DFT results

When Fe on Hf's site in monoclinic HfO2 in P21/c (net spin 5 μB at charge +1 and 4 μB at charge 0) is calculated with HISS (remark: the spin is unsure; a lower electronic state was found; such values missed their lab check), the classical (Franck-Condon) emission energy for radiative electron capture at charge +1 is 3.92 eV.
We ran HISS on a S_Si center in silicon (total spin moment of 0 μB in the +2 charge state and 1 μB in the +1 charge state) (remark: such values missed their lab check) and found that its classical (Franck-Condon) emission energy for radiative electron capture at charge +2 is 0.59 eV, its vertical photoionization energy for electron emission from charge state +1 is 0.65 eV, its E_em for hole capture at q = +1 (vertical, if radiative) is 0.77 eV and its vertical valence-band-to-defect transition energy, initial charge +2 is 0.83 eV.